At the r²SCAN level, a Ga4In5Zn(100) slab (No. 12) (8.4-Å-thick slab) (remark: doubtful) shows an average DOS within approximately ±0.2 eV of the Fermi level of 0.463 states/eV per atom. At the PBEsol level, ordered Mg0.5Zn0.5O (No. 122) (at a (001) biaxial strain of +0.75%) shows a lattice constant a of 4.576 Å and a length of lattice vector c of 9.071 Å. According to PBEsol, In_Si in V2Si2O7 (No. 12) (site fraction 1/6) has a substitution energy E_sub of 3.84 eV. According to r²SCAN+rVV10, Zr_V in VCa2O3 (No. 12) (site fraction 1/8) has a cell spin magnetic moment of 1 Bohr magnetons and a largest single-site spin moment (m_max) of 2.307 Bohr magnetons.